First-principles data

| crystal | space group | system | functional | remark | result |
|---|---|---|---|---|---|
| Al4In4PNAs6 | I-42m, No. 121 | - | DFT (PBEsol) | - | V/N 23 Å^3/atom |
| PtBa2LiO6 | Fm-3m, No. 225 | neutral barium vacancy, supercell size: 40 atoms, reference: pure elements | DFT (PBEsol) | - | defect formation energy 9.0 eV |
| Ga2InTe4 | I-4, No. 82 | neutral tellurium vacancy, periodic cell with 35 atoms | HSE12s | - | density of states within about 0.4 eV of the Fermi energy 0.206 states/eV per atom |
| GaZn2NaO4 | I-42m, No. 121 | - | DFT (PBEsol) | - | volumetric mass density 4.848 g/cm^3; average nearest-neighbor distance 1.936 angstrom; lattice parameter a 4.830 angstrom; lattice parameter c 8.443 angstrom; average nearest-neighbor distance around Zn (CN = 4) 1.988 angstrom |
| NbScSi | I4/mmm, No. 139 | (1 0 0) slab, 3.8 Å slab | HSE06 hybrid DFT | - | calculated electronic band gap 0.0 eV |
| Nb5Te | Cmmm, No. 65 | neutral tellurium vacancy, periodic cell with 24 atoms | HSE12s | - | density of states within about 0.4 eV of the Fermi energy 0.753 states/eV per atom |
| At2BrCl5 | Cm, No. 8 | - | r²SCAN+D3(BJ) | doubtful: it relaxed to a cell whose proportions differ from the given one's by over 8% | hole effective mass (harmonic mean over directions) 1.202 m0; Voigt–Reuss–Hill shear modulus 3.90 GPa; VRH Young's modulus 10.54 GPa; ω_max(Γ) of the simulation cell 314.5 cm⁻¹; Poisson's ratio (Hill) 0.352 |
| Al2CoTeO8 | Cmmm, No. 65 | (1 0 0) slab, 9.2 Å slab | r2SCAN meta-GGA | - | average nearest-neighbor distance 1.871 angstrom; z_max − z_min of the slab's atomic positions 8.666 angstrom; shortest nearest-neighbor distance 1.797 angstrom |
| Bi2SSe2 | - | neutral selenium vacancy (3-fold site) in a sheet, supercell size: 35 atoms, reference: pure elements | DFT-LDA | doubtful: it includes the strain energy of another functional's geometry | defect formation energy 1.4 eV |
| ScLuLa2O6 | P-6m2, No. 187 | - | r2SCAN meta-GGA | - | calculated electronic band gap 3.6 eV |
| diplatinum silicide | I4/mmm, No. 139 | - | mBEEF | doubtful | density of states within about 0.4 eV of the Fermi energy 0.257 states/eV per atom |
| PtNi5PdGe4 | P3m1, No. 156 | aluminum substitutional on germanium (8-fold site), 1 of 12 replaced | HSE12s | - | density of states within about 0.4 eV of the Fermi energy 0.328 states/eV per atom |
| AlCo2Ru | Fm-3m, No. 225 | - | DFT (PBEsol) | without LO-TO splitting | maximum zone-center phonon frequency (no LO-TO splitting) 323 cm⁻¹ |
| AlAu | P6_3/mcm, No. 193 | (0001) slab, 7.1 Å slab | MACE-MPA-0 (machine-learned potential) | - | E_surf 0.7 J m⁻² |
| Zr2TiRuN4 | P21/m | - | DFT (PBEsol) | - | density of states within about 0.4 eV of the Fermi energy 0.266 states/eV per atom |
| anti-CdI2-type dititanium monoxide | - | - | HSE12s | - | density of states within about 0.4 eV of the Fermi energy 0.255 states/eV per atom |
| TiAl4GeO10 | Amm2, No. 38 | silicon substitutional on aluminum (site 2 of 2), x_Si = 25% | DD-RSH-CAM | - | calculated HOMO-LUMO energy gap ΔEHL 0.000 eV |
| AlIrFeMn | R3m, No. 160 | - | r2SCAN meta-GGA | - | density of states within about 0.4 eV of the Fermi energy 0.695 states/eV per atom; spin polarization P close to the Fermi level -20.96 %; maximum local spin moment 3.438 μB |
| AlGa4As2Sb3 | Cm, No. 8 | neutral gallium vacancy (next to 1 As and 3 Sb), supercell size: 30 atoms, reference: pure elements | HSE06 hybrid DFT | doubtful: it includes the strain energy of another functional's geometry | defect formation energy 3.2 eV |
| AlFe2 | I4_1/amd, No. 141 | (1 1 0) slab, 7.6 Å slab | r²SCAN+rVV10 | - | work function φ 4.1 eV |
| GaGe2Bi | - | (110) film, about 8 Å thick | MS-B86bl | - | work function φ 4.2 eV |
| Al4B2As3Sb3 | Cm, No. 8 | bismuth substitutional on antimony (site 2 of 3), 1 of 9 replaced | TASK | - | calculated widest DOS gap near the Fermi level EF 0.680 eV; calculated HOMO-LUMO energy gap ΔEHL 0.680 eV |
| NiCoFe | P4/mmm, No. 123 | (1 1 0) slab, 3.5 Å slab | optPBE-vdW | doubtful: it includes the strain energy of another functional's geometry | E_surf 2.4 J m⁻² |
| VCrRbCl6 | - | film with its surfaces parallel to the (11-20) planes, thickness: approx. 9 Å | DFT (PBEsol) | - | electron affinity χ 4.8 eV |
| NbRu2RhAl2 | P4mm | (110) surface, 4.3 Å film | HSE06 hybrid DFT | - | calculated electronic band gap 0.0 eV |
| hcp Ba | P63/mmc | (0001) surface, 7.1 Å film | HSE06 hybrid DFT | - | density of states within about 0.2 eV of the Fermi energy 1.798 states/eV per atom |
| CoTiGe | Pnma, No. 62 | silicon substitutional on germanium, 1 of 8 replaced | DFT-LDA | - | density of states within about 0.4 eV of the Fermi energy 0.768 states/eV per atom |
| AuAg5 | P-62m | Pd substituting for Ag (next to 9 Ag and 3 Au), 1 in 30 | SOGGA | - | density of states within about 0.4 eV of the Fermi energy 0.275 states/eV per atom |
| K2BF6 | Cm | (010) surface, 5.2 Å film | r2SCAN meta-GGA | - | average nearest-neighbor distance 1.799 angstrom; z_max − z_min of the slab's atomic positions 4.799 angstrom; shortest nearest-neighbor distance 1.385 angstrom |
| Co3Zn | P-6m2 | (11-20) surface, 5.0 Å film | PBEsol+DMFT | - | maximum long-time d-shell magnetic moment in the paramagnetic phase 1.509 μB; instantaneous d-shell moment (maximum over sites) 1.838 μB; quasiparticle mass enhancement factor m*/mb 3.695 |
| OsOF3 | Cmcm, No. 63 | - | r²SCAN+D3(BJ) | - | V/N 12 Å^3/atom |
| PbGe4O9 | P-6c2 | - | MACE-MPA-0 (machine-learned potential) | - | ω_max(Γ) of the simulation cell 841.9 cm⁻¹ |